Simulation summary

GW (G0W0 from r²SCAN) predicts that La2Bi2O4I3Br (I4mm) has a median energy of the optical transitions of 7.345 eV.

r2SCAN meta-GGA gives Ge substituting for Si in 2H-SiC (P63mc) (1 in 24) a median energy of the optical transitions of 7.904 eV.

DD-r²SCANH predicts that Sc$_2$CrO$_6$ (No. 121) has a median energy of the optical transitions of 7.818 eV.

HSE06+D3 predicts that AlGaGe$_2$S$_6$ (No. 149) has a median energy of the optical transitions of 6.840 eV and an energy of mixing from AlGeS3 and GaGeS3 in the P-31m structure of 0.570 meV/atom.

HSE06+BSE predicts that CdSe (P42/mnm) has a median energy of the optical transitions of 4.178 eV.

evGW0@r²SCAN predicts that K$_3$NaH$_4$S$_4$ (No. 1) has a median energy of the optical transitions of 11.18 eV.

HSE06 hybrid DFT predicts that SnPb$_5$S$_3$Te$_3$ (No. 8) has a median energy of the optical transitions of 2.920 eV.

r2SCAN meta-GGA predicts that Sn$_2$PbGe$_2$STe$_4$ (No. 1) has a median energy of the optical transitions of 2.109 eV and an energy of mixing from Sn2Ge3STe4 and Sn2Pb3STe4 in the Cm structure of -1.976 meV/atom.

rev-vdW-DF2 predicts that Bi$_3$SbSeTe$_5$ (No. 6) has a median energy of the optical transitions of 1.704 eV and an energy of mixing from Sb4SeTe5 and Bi4SeTe5 in the P2/m structure of 2.353 meV/atom.

DFT (PBEsol) gives SnSO (No. 198) a median energy of the optical transitions of 3.634 eV and an energy of mixing from SnO2 and SnS2 in the Pa-3 structure of 65.71 meV/atom.

r2SCAN meta-GGA gives LaLuW$_3$O$_{12}$ (No. 9) a median energy of the optical transitions of 8.409 eV and an energy of mixing from La2W3O12 and Lu2W3O12 in the C2/c structure of 10.21 meV/atom.

HSE06 hybrid DFT gives LaAgS2O8 (P-3m1) a median energy of the optical transitions of 13.63 eV.

HSE06 hybrid DFT gives YScNb$_2$O$_8$ (No. 82) a median energy of the optical transitions of 9.437 eV.

HLE17 gives CoAsS (No. 198) a median energy of the optical transitions of 2.545 eV.

HSE06 hybrid DFT predicts that Ca4GeTe5 (I4/mmm) has a median energy of the optical transitions of 4.117 eV.

r²SCAN+rVV10 predicts that Se$_2$O (No. 5) has a median energy of the optical transitions of 4.086 eV.

mBJ gives RuAl$_3$ (No. 136) a median energy of the optical transitions of 2.940 eV.

HSE06 hybrid DFT predicts that YScS$_3$ (No. 63) has a median energy of the optical transitions of 5.929 eV.

HSE06+D3(BJ) predicts that HfTeSCl$_2$ (No. 8) has a median energy of the optical transitions of 5.322 eV.

TASK predicts that BiSbOS$_2$ (No. 36) has a median energy of the optical transitions of 4.914 eV.

HSE12s predicts that Ag3AsO4 (R3c) has a median energy of the optical transitions of 8.319 eV.

GW (G0W0 from HSE06) gives CuGaBr4 (C2) a median energy of the optical transitions of 9.810 eV.

DFT-LDA gives a substitutional Ba impurity at the Sr site in SrSnO$_3$ (No. 74) (x_Ba = 25%) a median energy of the optical transitions of 8.139 eV.

DFT (PBEsol) predicts that Ba$_2$SiGeN$_4$ (No. 82) has a median energy of the optical transitions of 6.473 eV and an energy of mixing from BaSiN2 and BaGeN2 in the I-42d structure of 10.14 meV/atom.